HSE06 hybrid DFT predicts that vaterite-type yttrium borate (C2/c, #15) has a calculated direct band gap of 7.20 eV and a calculated SOC-corrected band gap of 7.19 eV.

GW (G0W0@r²SCAN) gives Y2O2(O2) (C2/m, #12) a calculated direct band gap of 6.66 eV, a quasiparticle renormalization factor Z at the VBM of 0.78, a QP renormalization factor Z_CBM of 0.83, a calculated SOC-corrected band gap of 6.49 eV and a calculated smallest direct gap including spin–orbit coupling (SOC) of 6.66 eV.

HSE06 hybrid DFT gives PSe (C2/m, #12) a calculated direct band gap of 1.60 eV and a calculated SOC-corrected band gap of 1.40 eV.

HSE06 hybrid DFT gives Na3PaNp2N6 (C2/m, #12) a calculated direct band gap of 2.39 eV.

HSE06 hybrid DFT gives RbInBr2 (Pmmn, #59) a calculated direct band gap of 3.34 eV and a calculated SOC-corrected band gap of 3.23 eV.

HSE06 hybrid DFT gives Te2SO7 (Pmn21, #31) a calculated direct band gap of 4.56 eV, a calculated SOC-corrected band gap of 4.34 eV and a calculated smallest direct gap including spin–orbit coupling (SOC) of 4.46 eV.

r²SCAN+rVV10 gives K3LaCl6 (P21/c, #14) a calculated direct band gap of 5.38 eV.

HSE06 hybrid DFT predicts that C13H14FNO6 (P-1) has a calculated direct band gap of 3.62 eV and a calculated SOC-corrected band gap of 3.60 eV.